## Co7Ni2 in P-31m, (0001) surface, 12.0 Å film
r²SCAN results
average nearest-neighbor distance ⟨d$_{NN}$⟩: 2.426 angstrom
slab thickness between the outermost nuclei: 10.03 angstrom
minimum interatomic distance: 2.406 angstrom